DFT results

* one Al atom on defect-free freestanding single-layer 1T-ZrS2: RPBE on r2SCAN+rVV10 geometries (remark: not checked against measurements; may not be converged) barrier to cross the sheet from its most stable binding site 2.62 eV
* lone scandium atom on a free-standing one-layer 1H-MoTe2 membrane with one vacant Te column (two Te atoms missing): HSE06+rVV10 on r2SCAN+rVV10 geometries (remark: not checked against measurements; leaving the opening costs more; at its deepest site the atom has taken the place of one Mo, which it pushed off) barrier to cross the sheet from its most stable binding site 1.46 eV
* one Ga atom on a free-standing InSe monolayer missing one Se atom from its upper face: HSE06+rVV10 on r2SCAN+rVV10 geometries (remark: not checked against measurements; a lower state that displaces an atom of the sheet isn't counted) barrier to cross the sheet from its most stable binding site 1.94 eV